DFT results

the reaction BHF2* → BF2* + H* on Mo(111) / harmonic transition-state theory on r2SCAN+rVV10//rev-vdW-DF2 (remark: the same calculation in rev-vdW-DF2 missed its lab check on barriers; no saddle was found on the path) / log10 of the rate constant of the forward reaction in s⁻¹ at 200 °C 13.0 / log10 of the rate constant of the forward reaction in s⁻¹ at 300 °C 13.1 / log10 of the rate constant of the forward reaction in s⁻¹ at 400 °C 13.1 / log10 of the reverse rate constant in s⁻¹ at 300 °C, per site at unit coverages 10.3 / log10 γ at 300 °C, γ = reaction probability per gas-surface collision 0.0
x = 1.5 composition of a-SiOₓ modeled by Si44O66, reaction Si-Si + HF → Si-F + H-Si of one molecule with one Si-Si bond, lowest found in a search over such bonds / rev-vdW-DF2 on r2SCAN+rVV10 geometries (remark: barely checked against measurements; the glass is a bond-switching model; probably about 0.2 eV too low, to judge by coupled cluster on molecules) / energy of the transition state with respect to the separated reactants (free molecule and glass) 0.55 eV
monoclinic InGaZnO4 in P2/m, monoclinic, O interstitial, with its cations ordered, net spin 0 μB at charge +2 and 1 μB at charge +1 / DD-r2SCAN (remark: from an extrapolated curve; such values missed their lab check) / lattice relaxation energy in charge state +2, starting from the relaxed structure of charge state +1 2.43 eV / lattice relaxation energy in charge state +1, starting from the relaxed structure of charge state +2 4.64 eV
single Sn_Ru defect on a site 3.9 Å under the stepped (10-15) surface of Ru / RPBE on rescaled rev-vdW-DF2 geometries (remark: the same calculation in rev-vdW-DF2 missed its lab check on pure metals) / substitutional defect formation energy with chemical potentials from solid α-Sn and solid Ru 0.70 eV
tetragonal CuAl2 in I4/mcm, tetragonal, free-standing 0.57 nm thick (110) film, 5 atomic layers, both faces Al-terminated and cut 1.35 Å above the next Al layer, with 4.9 H atoms/nm² adsorbed in an ordered layer on the top face / RPBE on rescaled r2SCAN geometries / DOS at E_F per conductor atom 0.545 states/(eV atom)
non-crystalline Ga2O3, O atom (neighbours Ga at 1.84 Å (which has 4 O), Ga at 1.90 Å (5 O), Ga at 1.91 Å (5 O)), defect-free, quenched sample 1, 1 eV broadening, energy scale calibrated to ZnO's measured peak / r2SCAN with half a core hole (remark: such values missed their lab check; a learned potential made the glass) / O K-edge XANES onset energy at σ = 0.25 Mb 533.15 eV / centroid energy of the O K-edge absorption spectrum between 528 and 548 eV 539.55 eV / position of the 1st of 3 absorption peaks at the O K edge 535.9 eV / O K-edge absorption peak energy (2nd of 3 peaks) 538.5 eV / O K-edge XAS peak energy E_peak (3rd of 3) 541.0 eV
amorphous indium gallium zinc oxide with an atomic ratio of In:Ga:Zn = 1:3:2, Zn atom (neighbours O at 1.91, 2.01 and 2.05 Å; H at 1.64 Å; nearest metal Ga at 3.00 Å; 1.64 Å from the defect) at an O vacancy holding one H (charge -1; as H on metal; the missing O was bonded to 1 In, 1 Ga and 1 Zn; nearest metals Zn at 1.5 Å, Ga at 1.6 Å, In at 2.4 Å, Ga at 3.1 Å and Zn at 3.3 Å) / r²SCAN (remark: such values missed their lab check; a learned potential made the glass; the structure isn't a minimum in HSE06; metals trap two of the electrons, and in HSE06 such forms are almost never as stable as charge +1) / ⁶⁷Zn quadrupole coupling constant (C_Q) -23.2 MHz / asymmetry η_Q of the quadrupole coupling tensor 0.69
amorphous In2O3, In atom (bonded to 6 O at 2.12 to 2.36 Å), defect-free, quenched sample 4 / r2SCAN with semicore states (remark: such values missed their lab check, which had only other elements; a learned potential made the glass) / C_Q (e²qQ/h) of ¹¹⁵In 226 MHz
single gas-phase pair of neutral Nb and Hf atoms, lowest electronic state found, relative to the separate atoms / scalar-relativistic Hartree-Fock (remark: not checked against measurements) / V(r = 0.8 Å) 592.3 eV / V(r = 0.9 Å) 358.4 eV / V(r = 1 Å) 219.4 eV
β-Si3N4 in P63/m, P on Si's site next to interstitial H, charge +1, spin 1/2, about C1 symmetry, nucleus: H with 5 N at 2.41 to 2.75 Å and 3 Si at 2.66 to 2.70 Å, part of the defect and with the most spin / HSE06 (remark: this charge is never the stable one) / weakest principal component of the ¹H hyperfine interaction 1376 MHz / intermediate-magnitude principal value of the ¹H hyperfine tensor 1378 MHz / largest-magnitude eigenvalue of A(¹H) 1380 MHz
gaseous C2F5COF⁻, doublet, anion of: pentafluoropropionyl fluoride / ωB97X-D3(BJ) / highest Hirshfeld-partitioned spin population at a single F center 0.07 / lowest Hirshfeld spin population among the carbon atoms 0.03 / highest Hirshfeld-partitioned spin population at a single C center 0.47 / integrated spin density on the O atom (Hirshfeld partitioning) 0.30
PH3 on an initially clean (110) surface of GaAs, coverage 0.74 per nm², intact / r2SCAN+rVV10 (remark: this method missed its lab check) / adsorption energy (negative if bound) -0.82 eV
4H-SiC, interstitial Zn, in the growth that favours it most, with chemical potentials relative to the elements of 0 eV for Zn / r2SCAN with HSE06 band edges (remark: a lower state may be missing; not checked against measurements) / formation energy at the VBM for charge state +2 3.26 eV / formation energy at the VBM for charge state +1 5.91 eV / formation energy at the VBM for charge state 0 8.46 eV / defect formation energy E^f for a mid-gap Fermi level 6.39 eV
Cu in Fm-3m, interstitial N / RPBE (remark: not checked against measurements) / formation energy relative to the most stable N site 0.00 eV
the gas-phase dissociation Se(SiMe3)2 → Se(SiMe3) + SiMe3 / CCSD(T)//ωB97X-D3(BJ) (remark: not checked against measurements) / bond dissociation energy at 0 K 3.59 eV
single gas-phase pair of neutral Zr and Os atoms, lowest electronic state found, head-on collision, by centre-of-mass energy / scalar-relativistic ωB97M-V (remark: not checked against measurements) / apsis of the collision at 300 eV 0.942 angstrom / apsis of the collision at 1000 eV 0.711 angstrom / apsis of the collision at 3000 eV 0.522 angstrom
glassy GeO2, reaction Ge-O + H2O → Ge-OH + H-O of one molecule with one Ge-O bond, at one 1.76 Å bond picked as typical, with the attacked Ge bonded to 4 O, and the leaving O to 2 Ge at an angle of 126° to the bond / rev-vdW-DF2 on r2SCAN+rVV10 geometries (remark: the same calculation in r2SCAN+rVV10 missed its lab check on reaction energies; a learned potential made the glass; other bonds change too) / reaction energy relative to the gas-phase molecule and the pristine glass (negative = exothermic) 0.07 eV
O vacancy near the interface of monoclinic-phase ZrO2(001) on an amorphous SiO2 layer, 5.9 Å into the monoclinic ZrO2 from interface 1, at a site bonded to 3 Zr / HSE06 (remark: one site in one model; shallow levels aren't counted) / stable charge q for E_F at the VBM of monoclinic ZrO2 2 e / q_stable (E_F at CBM of m-ZrO2) -1 e
cubic Al in Fm-3m, cubic, in tension along [211], other stresses relaxed / RPBE (remark: not checked against measurements; in r2SCAN an instability sets in before the peak) / critical engineering strain ε_c at peak tensile stress 17.5 %
Ti(CH3)Cl* → TiCl* + CH3* step on the Al-terminated (110) facet of γ-TiAl / harmonic transition-state theory on optB88-vdW//rev-vdW-DF2 (remark: the same calculation in rev-vdW-DF2 missed its lab check on barriers) / log10 of the rate constant of the forward reaction in s⁻¹ at 200 °C 2.5 / log10 of the rate constant of the forward reaction in s⁻¹ at 300 °C 4.5 / log10 of the rate constant of the forward reaction in s⁻¹ at 400 °C 5.9 / log10 of the reverse rate constant in s⁻¹ at 300 °C, per site at unit coverages 8.9
Nb, Mn–vacancy pair, in the lowest form on its migration path / r²SCAN (remark: the same calculation in PBEsol missed its lab check) / lowest principal value of the force dipole tensor (positive when it dilates the crystal) -13.8 eV / second-largest principal component of the elastic dipole tensor (positive if the defect expands the lattice) -13.8 eV / largest eigenvalue of the defect force-dipole tensor (positive when the defect expands the lattice) -11.3 eV
free-standing (-101) slab of monoclinic (P21/c) Hf0.5Zr0.5O2 with 4 cation layers, Hf and Zr in alternate planes, bare / r2SCAN+rVV10 (remark: not checked against measurements; the film left that phase as it relaxed, and what it became depends on the search) / effective CN in cation plane 1, numbered from the surface inward and averaged over both faces 5.0 / effective CN in cation plane 2, numbered from the surface inward and averaged over both faces 7.2
Al(CH3)F2* → Al(CH3)F* + F* on Al/Co-terminated CoAl(110) / harmonic transition-state theory on optB88-vdW//rev-vdW-DF2 (remark: the same calculation in rev-vdW-DF2 missed its lab check on barriers) / log10 of the rate constant of the forward reaction in s⁻¹ at 200 °C 6.7 / log10 of the rate constant of the forward reaction in s⁻¹ at 300 °C 7.9 / log10 of the rate constant of the forward reaction in s⁻¹ at 400 °C 8.7 / log10 of the reverse rate constant in s⁻¹ at 300 °C, per site at unit coverages 12.0 / log10 γ at 300 °C, γ = reaction probability per gas-surface collision 0.0
splitting of chemisorbed AlH2I into adsorbed AlHI and a hydrogen adatom on Al-terminated Al3Ti(110) / harmonic transition-state theory on rev-vdW-DF2 (remark: this method missed its lab check on barriers) / log10 of the rate constant of the forward reaction in s⁻¹ at 200 °C 9.4 / log10 of the rate constant of the forward reaction in s⁻¹ at 300 °C 10.2 / log10 of the rate constant of the forward reaction in s⁻¹ at 400 °C 10.7 / log10 of the reverse rate constant in s⁻¹ at 300 °C, per site at unit coverages 10.4 / log10 γ at 300 °C, γ = reaction probability per gas-surface collision 0.0